Simulation summary

planar-constrained hexagonal h-AlN with 8.33% of the cations replaced by Zn and 8.33% by Si, ε_xx = ε_yy = -1% referred to the wurtzite phase's (0001) plane, one SQS realization, Al40Zn4Si4N48 | r2SCAN (remark: not checked against measurements) | energy above the wurtzite film 534.0 meV per formula unit